Calculated properties

Within RPBE, orthorhombic Pb₂MnVO₆ (Pmm2, #25) is found to have a total magnetic moment per atom of 0.36 μ_B/atom.
orthorhombic Ba₂ScMn₃O₇ (Pmmm, #47) was studied in r²SCAN, where its total magnetic moment per atom equals 0.98 μ_B/atom.
Within revTPSS, orthorhombic Co₂CuNi (Cmmm, #65) is found to have a total magnetic moment per atom of 0.99 μ_B/atom.
triclinic La₅Os₃FeO₁₆ (P1̄, #2) was studied in r²SCAN, where its total magnetic moment per atom equals 0.05 μ_B/atom.
Within r²SCAN, tetragonal Nd₂PdO₄ (I4/mmm, #139) is found to have a total magnetic moment per atom of 0.88 μ_B/atom.
Nd2Li3Ag (R-3m) was studied in GGA-PBEsol, where its total magnetic moment per atom equals 1.45 μ_B/atom.
hexagonal MoVS₂Se₂ (P6̄m2, #187) ((0001) biaxial strain, ε = +0.75%) was studied in PBE+D3(BJ), where its total magnetic moment per atom equals 0.12 μ_B/atom.
Within r²SCAN, tetragonal PbFe₂SnO₆ (P4/mmm, #123) is found to have a total magnetic moment per atom of 0.79 μ_B/atom.
α-Fe was studied in DFT-LDA, where its total magnetic moment per atom equals 2.09 μ_B/atom. When it is measured, the saturation moment per atom is 2.22 μB (bulk).
Within DFT-LDA, orthorhombic ordered Hf₀.₅Ti₀.₅NbO₄ (Cmm2, #35) ((010) biaxial strain, ε = +1.5%) is found to have a total magnetic moment per atom of 0.00 μ_B/atom.
Within DFT-LDA, Fe3Co3S8 (R-3m) (+3% biaxial strain in the (0001) plane, other dimensions held) is found to have a total magnetic moment per atom of 0.28 μ_B/atom.
hexagonal Nb₂FeCo₃ (P6₃/mmc, #194) was studied in SCAN, where its total magnetic moment per atom equals 1.06 μ_B/atom.
orthorhombic Fe₃CoB₄ (Imm2, #44) was studied in GGA-PBE, where its total magnetic moment per atom equals 0.54 μ_B/atom.
TaMn6Al3As3 (P-6m2) (-3.6% biaxial strain in the (0001) plane) was studied in WC, where its total magnetic moment per atom equals 0.83 μ_B/atom.
Within PW91, tetragonal Fe₂Co₃Pt₃ (P4mm, #99) is found to have a total magnetic moment per atom of 1.44 μ_B/atom.
tetragonal HfCoNiSi₂ (I4̄m2, #119) (shear strain of +1.2% between the [001] and [110] directions) was studied in GGA-PBEsol, where its total magnetic moment per atom equals 0.09 μ_B/atom.